DFT results

the reaction cyclo[C(CH3)CH(O)CHCHCH]* → cyclo[C(CH3)CH(O)CHCCH]* + H* on Ir(100) / harmonic transition-state theory on RPBE//rev-vdW-DF2 / log10 k_f(200 °C) in s⁻¹: 5.1 / log10 k_f(300 °C) in s⁻¹: 6.5 / log10 k_f(400 °C) in s⁻¹: 7.6 / log10 of the reverse rate coefficient in s⁻¹ per surface site at 300 °C, for unit coverages of the reacting species: 8.1
reaction Rh(Me-amd)(CO)2* → Rh(CO)2* + Me-amd* on Rh(111) precovered with 10.2 Si per nm², 1.57 nm² cell, Me-amd: N,N'-dimethylacetamidinate / harmonic transition-state theory on rev-vdW-DF2 (remark: this method missed its lab check on clean surfaces' barriers; the surface itself rearranges; may be too fast, as any rise to the separated fragments isn't counted) / log10 k_f(200 °C) in s⁻¹: 11.7 / log10 k_f(300 °C) in s⁻¹: 11.9 / log10 k_f(400 °C) in s⁻¹: 12.0 / log10 of the fraction of gas-phase collisions with the surface that lead to reaction at 300 °C: 0.0